First-principles data

crystal	space group	system	method	longitudinal elastic modulus (AMSET input) [GPa]
Li2HgSnTe4	#121	-	strained cells' stresses (r2SCAN+rVV10)	43
CuAlSeS	#24	-	strained cells' stresses (r2SCAN)	127
InGaAsP	#160	temperature: 600, bands: hse06, carriers: holes, doping: 19	strained cells' stresses (r2SCAN+rVV10)	122
Mg2GeSiP4	I-4	-	strained cells' stresses (r2SCAN)	124